Simulation summary

a regular Ge-Ge bond with added H near the interface of GeO2 on Ge(001), 1.1 Å into the Ge from interface 1; r2SCAN (remark: one site in one model; the passivant doesn't stay bonded at the defect; not checked against measurements); binding energy (positive if bound) relative to interstitial H 6.3 Å into the Ge (Fermi level at the VBM of Ge): 1.33 eV